Calculated properties

SiH2(NMe2)2 adsorbed on bare monoclinic ZrO2(-111), coverage 0.75 per nm², intact; r2SCAN+rVV10 (remark: not checked against measurements); adsorption energy (negative if bound): -2.21 eV
atomic Cl adsorbed on Si-terminated MnP-type RhSi(011) (axes b < a < c) precovered with 3.8 (Cp) per nm², slab cell with a surface area of 1.58 nm²; r2SCAN+rVV10//rev-vdW-DF2 (remark: the same calculation in rev-vdW-DF2 missed its lab check on clean surfaces; the layer rearranges into a higher form than its reference, and a lower one may exist; the search may have missed a lower arrangement of the layer); adsorption energy (negative if bound): -3.33 eV
CH2CHCHCH2 adsorbed on Rh(111); optB88-vdW//rev-vdW-DF2 (remark: the same calculation in rev-vdW-DF2 missed its lab check); adsorption energy (negative if bound): -2.23 eV; formation energy (against CH4(g) and H2(g)): 2.47 eV
atomic H adsorbed on fluorinated anatase TiO2(001), with 4.7 terminal F per nm², adsorbate loading of 0.78 per nm²; HSE06-D3//r2SCAN+rVV10 (remark: not checked against measurements; the program warned about an electronic state; a self-trapped state could be lower; the gap nearly closes, so it's sensitive to the cell and method; distant slab atoms move, so it may depend on the cell's size; the real surface's reconstruction is left out); adsorption energy (negative if bound): -1.69 eV; adsorption energy (against half a free H2 molecule): 0.58 eV
Si(nPr)(OMe)3 adsorbed on Si(100)-(2×1), with one Cl on each dimer atom, coverage 0.42 per nm², intact; HSE06-D3//r2SCAN+rVV10 (remark: not checked against measurements); adsorption energy (negative if bound): -0.54 eV
HCl adsorbed on H-terminated Ge(100)-(2×1) with one H per dimer atom, associative (non-dissociative) adsorption at 0.78 nm⁻²; HSE06-D3//r2SCAN+rVV10 (remark: not checked against measurements); adsorption energy (negative if bound): -0.25 eV
H<sub>2</sub>O/(2×1)-O/W(110) with half a monolayer of threefold-site O, associative (non-dissociative) adsorption at 0.88 nm⁻²; rev-vdW-DF2 (remark: not checked against measurements); adsorption energy (negative if bound): -0.63 eV
SiH2(NEt2)2 adsorbed on amorphous Si3N4 with 4.3 NH2 and 4.3 NH per nm², coverage 0.43 per nm², intact; ωB97M-V//r2SCAN+rVV10 (remark: not checked against measurements; one small patch, and a learned potential made the glass; the surface is metastable, as it has a lower form); adsorption energy (negative if bound): -1.01 eV
EtSH adsorbed on fluorinated β-Ga2O3(010), with 2.9 terminal F and 8.7 bridging F per nm², associative (non-dissociative) adsorption at 0.73 nm⁻²; r2SCAN+rVV10 (remark: not checked against measurements; the surface is metastable, as it has a lower form; a bond of the surface opens); adsorption energy (negative if bound): -1.71 eV
BuOH adsorbed on hydroxylated monoclinic HfO2(-111), with 2.3 terminal OH and 2.3 bridging OH per nm², associative (non-dissociative) adsorption at 0.76 nm⁻²; RPBE-D3//r2SCAN+rVV10 (remark: not checked against measurements); adsorption energy (negative if bound): -1.29 eV
cyclopentadiene adsorbed on Pt(111); rev-vdW-DF2 (remark: this method missed its lab check); adsorption energy (negative if bound): -2.37 eV; formation energy (against CH4(g) and H2(g)): 3.63 eV
SiH2(NMe2)2 adsorbed on Ir(111), with a quarter layer of O in fcc hollows (2×2), associative (non-dissociative) adsorption at 0.98 nm⁻²; vdW-DF2 (remark: not checked against measurements; at best metastable, as a reacted form is lower in r2SCAN+rVV10); adsorption energy (negative if bound): -1.19 eV
surface-bound I2 on silicon-terminated NiSi<sub>2</sub>(111); RPBE//rev-vdW-DF2 (remark: the same calculation in rev-vdW-DF2 missed its lab check); adsorption energy (negative if bound): -0.45 eV; formation energy (against HI(g) and H2(g)): -0.37 eV
HBr adsorbed on α-cristobalite SiO2(101) with 4.9 single silanols per nm², coverage 0.61 per nm², intact; CCSD(T)-corrected RPA+rSE//r2SCAN+rVV10 (remark: not checked against measurements); adsorption energy (negative if bound): -0.28 eV
H2O adsorbed on bare In0.5Ga0.5As(110), coverage 0.69 per nm², intact; rev-vdW-DF2//r2SCAN+rVV10 (remark: the same calculation in r2SCAN+rVV10 missed its lab check; the alloy is an ordered stand-in); adsorption energy (negative if bound): -0.75 eV
N<sub>2</sub>O on hydroxylated bixbyite In<sub>2</sub>O<sub>3</sub>(111) with 3.4 bridging OH per nm², associative (non-dissociative) adsorption at 0.56 nm⁻²; ωB97M-V//r2SCAN+rVV10 (remark: not checked against measurements); adsorption energy (negative if bound): -0.43 eV
AlEt3 adsorbed on TiN(111), with a full layer of O in the places of the next N, and H on one O in three, associative (non-dissociative) adsorption at 1.08 nm⁻²; r2SCAN+rVV10 in VASP (remark: not checked against measurements; an idealized termination; counts from the monomer, though the vapour can be largely dimers); adsorption energy (negative if bound): -1.83 eV
AlH(CH<sub>3</sub>)F adsorbed on the Al/Rh-terminated RhAl(110) surface; r2SCAN+rVV10//rev-vdW-DF2 (remark: the same calculation in rev-vdW-DF2 missed its lab check); adsorption energy (negative if bound): -3.10 eV; formation energy (against Al(s), CH4(g), HF(g) and H2(g)): -3.27 eV
O(ads) on bare TiC(100), atomic adsorption, adsorbate loading of 0.82 per nm²; rev-vdW-DF2 (remark: the same calculation in r2SCAN+rVV10 missed its lab check); adsorption energy (negative if bound): -5.60 eV; adsorption energy (against half a free O2 molecule): -2.52 eV
CH2NH adsorbed on Al/Ni-terminated NiAl(110); optB88-vdW//rev-vdW-DF2 (remark: the same calculation in rev-vdW-DF2 missed its lab check); adsorption energy (negative if bound): -1.22 eV; formation energy (against CH4(g), NH3(g) and H2(g)): 1.13 eV
CH<sub>3</sub>CCH adsorbate on a Si/Ti-terminated (131) slab of C54-type TiSi<sub>2</sub> (bulk axes a < b < c); RPBE//rev-vdW-DF2 (remark: the same calculation in rev-vdW-DF2 missed its lab check); adsorption energy (negative if bound): -1.95 eV; formation energy (against CH4(g) and H2(g)): 3.01 eV
MoCl<sub>5</sub> on clean InP(110), associative (non-dissociative) adsorption at 0.68 nm⁻²; r2SCAN+rVV10 (remark: this method missed its lab check; partly dissociated, with a bond stretched by over 18%); adsorption energy (negative if bound): -2.43 eV
O<sub>2</sub> adsorbed on the Ni/Si-terminated NiSi(111) surface; rev-vdW-DF2 (remark: this method missed its lab check); adsorption energy (negative if bound): -3.15 eV; formation energy (against H2O(g) and H2(g)): 1.70 eV
surface-bound AlH<sub>2</sub>I on aluminum-terminated Al<sub>3</sub>Ti(110); RPBE//rev-vdW-DF2 (remark: the same calculation in rev-vdW-DF2 missed its lab check); adsorption energy (negative if bound): -1.49 eV; formation energy (against Al(s), HI(g) and H2(g)): -1.61 eV
O* on clean α-MoO<sub>3</sub>(010), adsorbate loading of 0.77 per nm²; rev-vdW-DF2//r2SCAN+rVV10 (remark: not checked against measurements); adsorption energy (negative if bound): -2.39 eV; adsorption energy (against half a free O2 molecule): 0.69 eV
GeH4 adsorbed on bare amorphous InGaZnO4, coverage 0.86 per nm², intact; ωB97M-V//r2SCAN+rVV10 (remark: not checked against measurements; one small patch, and a learned potential made the glass); adsorption energy (negative if bound): -0.60 eV
atomic H adsorbed on Mo(110), with half a layer of O in threefold hollows (2×1), adsorbate loading of 0.89 per nm²; r2SCAN+rVV10 (remark: not checked against measurements); adsorption energy (negative if bound): -2.80 eV; adsorption energy (against half a free H2 molecule): -0.47 eV
Al(iBu)3 adsorbed on hydroxylated α-Al2O3(0001), with 15.3 bridging OH per nm², associative (non-dissociative) adsorption at 0.73 nm⁻²; r2SCAN+rVV10 (remark: not checked against measurements); adsorption energy (negative if bound): -1.84 eV
W(CO)<sub>6</sub> on clean Cu<sub>2</sub>O(111), associative (non-dissociative) adsorption at 0.81 nm⁻²; r2SCAN+rVV10 (remark: not checked against measurements; the surface is metastable, as it has a lower form; a bond of the surface opens); adsorption energy (negative if bound): -1.37 eV
SiMe3(OMe) adsorbed on bare Ru(0001), associative (non-dissociative) adsorption at 0.99 nm⁻²; rev-vdW-DF2 (remark: the same calculation in r2SCAN+rVV10 missed its lab check); adsorption energy (negative if bound): -0.77 eV
O atom adsorbed on the amorphous Ta<sub>2</sub>O<sub>5</sub> surface at 4.7 OH/nm², adsorbate loading of 0.79 per nm²; HSE06-D3//r2SCAN+rVV10 (remark: not checked against measurements; one small patch, and a learned potential made the glass; the surface is metastable, as it has a lower form; a bond of the surface opens); adsorption energy (negative if bound): -2.00 eV; adsorption energy (against half a free O2 molecule): 0.72 eV
CF<sub>4</sub> on clean RuAl(110), associative (non-dissociative) adsorption at 1.00 nm⁻²; vdW-DF2 (remark: the same calculation in r2SCAN+rVV10 missed its lab check); adsorption energy (negative if bound): -0.17 eV